First-principles data

ordered Mg₀.₂₅Zn₀.₇₅Se (space group #215), Bi_Mg, alloy with ordered site occupancies by HSE06 => d_min(Bi–Se), q = +1 2.77 angstrom, Bi displacement from the ideal lattice site, charge state +1 0.00 angstrom, d_min(Bi–Se), q = 0 2.77 angstrom, Bi displacement from the ideal lattice site, charge state 0 0.68 angstrom
2H-MoSe2 (space group P63/mmc), Bi on Mo's site by HSE06 => d_min(Bi–Se), q = +1 2.72 angstrom, Bi displacement from the ideal lattice site, charge state +1 0.06 angstrom, d_min(Bi–Se), q = 0 2.70 angstrom, Bi displacement from the ideal lattice site, charge state 0 0.18 angstrom, d_min(Bi–Se), q = -1 2.71 angstrom, Bi displacement from the ideal lattice site, charge state -1 0.24 angstrom